First-principles data

Compound, System, Theory, Remark, Barrier for a neighbouring W atom to hop in [eV]
missing W atom in amorphous W4N, mean over sites, RPBE on r2SCAN geometries, not checked against measurements; a learned potential made the glass; sites were chosen for an easy hop of the host's atom, 0.74
a vacancy of W in amorphous WSi2, mean over sites, r2SCAN, not checked against measurements; a learned potential made the glass; sites were chosen for an easy hop of the host's atom, 2.35
a vacancy of W in amorphous W2C, mean over sites, r2SCAN, not checked against measurements; a learned potential made the glass; sites were chosen for an easy hop of the host's atom, 0.84
missing W atom in amorphous W2N, mean over sites, r2SCAN, not checked against measurements; a learned potential made the glass; sites were chosen for an easy hop of the host's atom, 1.68